Simulation summary

At the PBE level, a S substitutional on N (next to 6 Sc) in ordered Sc0.75Al0.25N in Pm-3m (1/16 substitution) shows a substitutional energy of 2.06 eV.
At the r²SCAN+rVV10 level, As substituting for S (site 1 of 2) in SnSTe in P3m1 (1 in 8) (remark: doubtful: it includes the strain energy of another functional's geometry) shows a substitutional energy of 1.36 eV.
At the PBEsol level, a C substitutional on N (site 2 of 4) in YSc4GaN6 in P2/m (1/12 substitution) shows a substitutional energy of 4.02 eV.
At the PET-OMat-S (machine-learned potential) level, W substituting for Ta in TaNbN in P3m1 (1 in 9) shows a substitutional energy of 1.35 eV.
At the PET-OMat-S (machine-learned potential) level, Si substituting for Al in CoNi3Al4 in Im-3m (1 in 16) shows a substitutional energy of 0.29 eV.
According to PBE+D3(BJ), Sb substituting for Se (site 4 of 5) in W3MoS3Se5 in P3m1 (1 in 15) has a substitutional energy of 2.12 eV.
At the PBEsol level, Si substituting for N (next to 3 Al and 1 Ga) in GaAl3N2As2 in R3m (1 in 8) (remark: doubtful) shows a substitutional energy of 1.86 eV.
At the PBEsol level, Pb substituting for Al in L12 YAl3 in Pm-3m (1 in 24) shows a substitutional energy of 0.73 eV.